Calculated properties

GaSb (gallium antimonide) in I-4m2, (100) slab, film thickness 13.6 Å by LDA => E_vac − EF 4.38 eV; vs observed: GaSb (F-43m): work function = 4 eV (single crystal, (100) face, p-type)
SnSb2Te4, 2D sheet by PBE+D3 => valence band maximum below the vacuum level 4.62 eV
ordered Cs0.5Rb0.5Cl in P4/mmm, (110) slab, film thickness 6.7 Å by PBEsol => E_vac − E_CBM 1.14 eV
B2 NiAl in Pm-3m, (110) surface, 16.4 Å film by WC => average DOS within approximately ±0.2 eV of the Fermi level 0.495 states/eV per atom